First-principles data

Within rVV10, the neutral V_Ge defect (5-fold site) in tetragonal SrMg4Ge3 (space group P4/mmm, No. 123) (32-atom host supercell) (remark: doubtful: the average over energy may be far from the value at the Fermi level itself, and can even change the other way) is found to have a density of states N(E) averaged over approximately EF ± 0.4 eV of 0.224 states/eV per atom.

Within DFT-r2SCAN, hexagonal Hf3ZrNb2N6 (space group P-6m2, No. 187) is found to have a density of states N(E) averaged over approximately EF ± 0.4 eV of 0.327 states/eV per atom.

orthorhombic PbCdSTe (space group Pmm2, No. 25) was studied in MS1, where its theoretical electronic gap between occupied and empty levels equals 0.044 eV.

Within SCAN, the Co_Ru defect (site 4 of 5) in hexagonal Ru4Ir (space group P-6m2, No. 187) (doped with 12.5% cobalt) is found to have a density of states N(E) averaged over approximately EF ± 0.4 eV of 0.829 states/eV per atom, a spin polarization near EF of -1.73 %, a total spin moment per cell of 1.644 Bohr magnetons and a maximum local spin moment of 1.767 Bohr magnetons.

Within r2SCAN+D3(BJ), hexagonal Mg3Y3IrPt2 (space group P-62m, No. 189) is found to have an average volume per atom of 21 Å3/atom.

Within DFT-HSE06, MgAg2TiS4 (space group I-4) (remark: doubtful) is found to have an electron band mass of 1.10 m₀.

Au substituting for Pt (site 1 of 2) in CrPt4 (space group C2/m) (1 in 24) was studied in DFT-PBEsol, where its unit-cell parameter a equals 8.675 Å, its unit-cell edge length b equals 3.869 Å, its unit cell dimension c equals 6.131 Å, its average distance from the impurity site to the 12 nearest atoms equals 2.768 Å and its volume change per atom equals 0.528 %.

The neutral V_Ni defect in tetragonal SrMnNiGe2 (space group I-4m2, No. 119) (25-atom host supercell) was studied in DFT-PBEsol, where its density of states N(E) averaged over approximately EF ± 0.4 eV equals 0.644 states/eV per atom, its spin polarization near EF equals 1.95 %, its total spin moment per cell equals 12.94 Bohr magnetons and its maximum local spin moment equals 2.786 Bohr magnetons.

The (11-20) facet of hexagonal LiBaP (space group P-6m2, No. 187) (film 17.5 angstroms in thickness) was studied in HISS, where its electron affinity equals 1.7 eV.

The O_N defect (site 3 of 4) in rhombohedral Y3Sc3In2N8 (space group R-3m, No. 166) (1 out of 24) was studied in DFT-HSE06 (remark: doubtful: it includes the strain energy of another functional's geometry), where its ΔE_sub equals -2.6 eV.

The (001) facet of tetragonal Rb2CoF4 (space group I4/mmm, No. 139) (film 6.8 angstroms in thickness) was studied in BLYP, where its net spin moment equals 0.4 μB per atom.

Within DFT-HSE06, the neutral V_As defect (8-fold site) in tetragonal KBe4As3 (space group P4/mmm, No. 123) (32-atom host supercell) (remark: doubtful) is found to have a total spin moment per cell of 1 Bohr magnetons.

The neutral V_N defect in triclinic Zr5N2 (space group P-1, No. 2) (28-atom host supercell) was studied in DFT-PBEsol, where its density of states N(E) averaged over approximately EF ± 0.4 eV equals 0.775 states/eV per atom.

Within DFT-r2SCAN, the neutral Rh_Ni defect in orthorhombic Rh3Ni (space group Pmmm, No. 47) (32-atom supercell, Rh-rich conditions) (remark: doubtful: the cells may differ in a second way, such as a distortion that only some of them made, so their differences needn't come from the stated change) is found to have an energy of formation of 0.1 eV.

cubic MgPdAuZn (space group F-43m, No. 216) was studied in DFT-r2SCAN, where its density of states N(E) averaged over approximately EF ± 0.2 eV equals 0.296 states/eV per atom and its Fermi-surface average of vF equals 11.72 10⁵ m/s.

Ni4GeSi (space group P4mm) was studied in DFT-r2SCAN, where its density of states N(E) averaged over approximately EF ± 0.4 eV equals 0.291 states/eV per atom.

Within PBEsol+D3(BJ), the (010) facet of monoclinic K2PbSeTe (space group P21/m, No. 11) (film 13.5 angstroms in thickness) (remark: doubtful: it includes the strain energy of another functional's geometry) is found to have a surface energy of 0.4 J/m².

monoclinic BaSrPd2Zn2 (space group C2/m, No. 12) was studied in SOGGA11, where its density of states N(E) averaged over approximately EF ± 0.4 eV equals 0.442 states/eV per atom.

The Ga_Zn defect (4-fold site) in triclinic CrZnSF5 (space group P1, No. 1) (1 out of 4) was studied in DFT-r2SCAN, where its maximum local spin moment equals 2.546 Bohr magnetons.

The (001) facet of monoclinic Sc3Hf2N4 (space group C2/m, No. 12) (film 20.2 angstroms in thickness) was studied in DFT-HSE06, where its theoretical band gap equals 0.0 eV.

monoclinic HfTi2Ni2Si3 (space group Pm, No. 6) was studied in DFT-HSE06, where its density of states N(E) averaged over approximately EF ± 0.4 eV equals 0.590 states/eV per atom.

Within HSE12, rhombohedral MgNi4P2 (space group R-3m, No. 166) is found to have a density of states N(E) averaged over approximately EF ± 0.2 eV of 0.384 states/eV per atom.

triclinic Zr5TaAsN5 (space group P1, No. 1) (far configuration) was studied in r2SCAN-L (remark: doubtful: it includes the strain energy of another functional's geometry), where its pair interaction energy (negative = attractive) equals -1.510 eV.

Within DFT-r2SCAN, the Ba_La defect in monoclinic LaNi2O4 (space group C2/c, No. 15) (1 out of 4) is found to have a total spin moment per cell of 5 Bohr magnetons and a maximum local spin moment of 0.694 Bohr magnetons.